Simulation summary

Within scalar-relativistic r²SCAN, a neutral Ar atom interacting with a neutral Sb atom in vacuum (sign convention: + for a positive Sb end, state: lowest found) is found to have a dipole moment (1.2 Å apart) of -4.70 D, a dipole moment (1.3 Å apart) of -4.89 D, a dipole moment (1.4 Å apart) of -4.89 D, a dipole moment (1.5 Å apart) of -4.78 D, a dipole moment (1.6 Å apart) of -4.60 D and a dipole moment (1.8 Å apart) of -4.11 D.
gaseous ZrF4(AsH3) was studied in PBE0-D3(BJ), where its dipole moment equals 3.54 D, its HOMO energy equals -8.98 eV, its calculated HOMO-LUMO gap equals 7.98 eV, its zero-point energy equals 83.8 kJ/mol, its standard entropy at 298 K equals 423 J/(mol K) and its harmonic wavenumber of the strongest infrared band equals 660 cm-1.
Within ωB97X-D3(BJ), gaseous HfCp2Cl2 is found to have a dipole moment of 4.73 D.
Within ωB97X-D3(BJ), gaseous RhH(C2H4)2(SiH3)(acac) (acac: acetylacetonate) is found to have a dipole moment of 2.21 D.